According to r²SCAN, W2Si (space group I4/mcm, No. 140) has a density of states within about 0.4 eV of the Fermi energy of 0.547 states/eV per atom.
According to r²SCAN, Pt replacing Pd (Pt_Pd) (site 3 of 7) in Fe3Pd13 (space group Amm2, No. 38) (1 in 26) has a density of states within about 0.4 eV of the Fermi energy of 0.736 states/eV per atom, a DOS spin polarization near EF of -45.86 %, a net magnetic moment of the simulation cell (spin only) of 28.76 μ_B and a maximum atom-resolved spin moment of 3.581 μ_B.
According to HISS, a neutral interstitial O atom (O_i) in Sc6MnAs2 (space group P-62m, No. 189) (27-atom cell) has a density of states within about 0.4 eV of the Fermi energy of 0.510 states/eV per atom.
At the HSE06 level, the neutral Ta vacancy (V_Ta) in HfTaPd6 (space group P63/mmc, No. 194) (48-atom cell) shows a density of states within about 0.4 eV of the Fermi energy of 0.183 states/eV per atom.
According to GAM, a neutral Se vacancy (site 9 of 9) in Pt5SSe9 (space group P3m1) (60-atom cell) has a density of states within about 0.4 eV of the Fermi energy of 0.261 states/eV per atom.
At the HSE06 level, a neutral H interstitial in La2PTe (space group R-3m) (28-atom cell) shows a density of states within about 0.4 eV of the Fermi energy of 0.307 states/eV per atom.
According to r²SCAN, Fe4Pt5Ni4 (space group P-1, No. 2) has a density of states within about 0.4 eV of the Fermi energy of 0.652 states/eV per atom, a DOS spin polarization near EF of -57.52 % and a maximum atom-resolved spin moment of 3.346 μ_B.
According to r2SCAN+rVV10, Sb replacing Si (Sb_Si) in Ge8SiC (space group Imm2, No. 44) (1 in 5) has a density of states within about 0.4 eV of the Fermi energy of 0.106 states/eV per atom.